## monoclinic Mg4O16Te3W (space group C2, no. 5), -3% biaxial strain parallel to (001), zero out-of-plane strain
HSE06 results
calculated min. direct gap: 4.542 eV
direction-averaged in-plane stress σip (positive for tension): -11.52 GPa

## rhombohedral KNbO3 (space group R3m)
MN15 results
calculated min. direct gap: 6.390 eV

## HfPtS4 (space group P1)
r²SCAN0 results
calculated min. direct gap: 2.623 eV

## trigonal zirconium tin sulfide Zr2SnS6 (space group P-3m1, no. 164), (0001)-plane biaxial strain: -3.6%
r²SCAN results
calculated min. direct gap: 1.671 eV

## rhombohedral barium strontium zirconium oxide BaSrZr2O6 (space group R3m, no. 160)
PBEsol results
calculated min. direct gap: 3.301 eV

## rhombohedral AsGa2In2P3 (space group R3m, no. 160)
HSE12s results
calculated min. direct gap: 1.374 eV

## RbIBr2 (space group R-3m), on the lattice of KIBr2
HSE06 results
calculated min. direct gap: 3.225 eV
harmonic average of the effective mass of holes over crystal directions: 1.760 m_e

## Pb3Zn2S5 (space group I-4m2)
HSE06 results
calculated min. direct gap: 1.377 eV
median optical excitation energy: 5.073 eV